Calculations on triclinic La4AgO7 (P-1) (carriers: electrons) with HSE06 hybrid DFT (remark: without spin-orbit coupling) yield a HSE06 electron effective mass along the lightest direction of 0.52 m0, an assured m*_DOS,e (HSE06) of 5.13 m0, an electron Fermi-surface complexity factor calculated with the HSE06 hybrid functional of 9.5, an assured electron Fermi-surface complexity factor Nv*K* at the HSE06 level of 6.7, a min[E_CB2(k) − E_CB1(k)] for k near the CBM (HSE06) of 0.00 eV and a smallest HSE06 direct gap between the first and second conduction bands near the band edge (up to 5 eV) of 0.00 eV. Calculations on monoclinic CuInMo2O8 (C2/c) (carriers: electrons) with HSE06 hybrid DFT yield a HSE06 electron effective mass along the lightest direction of 1.19 m0, a HSE06 electron effective mass along the heaviest direction of 4.67 m0, an assured m*_DOS,e (HSE06) of 3.09 m0, an electron Fermi-surface complexity factor calculated with the HSE06 hybrid functional of 2.4, an assured electron Fermi-surface complexity factor Nv*K* at the HSE06 level of 2.4 and a min[E_CB2(k) − E_CB1(k)] for k near the CBM (HSE06) of 0.36 eV. Calculations on trigonal AlGeTe3 (P-31m) (carriers: electrons) with HSE06 hybrid DFT yield a HSE06 electron effective mass along the lightest direction of 0.33 m0, a HSE06 electron effective mass along the heaviest direction of 1.75 m0, an assured m*_DOS,e (HSE06) of 0.21 m0, an electron Fermi-surface complexity factor calculated with the HSE06 hybrid functional of 1.8, an assured electron Fermi-surface complexity factor Nv*K* at the HSE06 level of 1.2 and a min[E_CB2(k) − E_CB1(k)] for k near the CBM (HSE06) of 0.03 eV.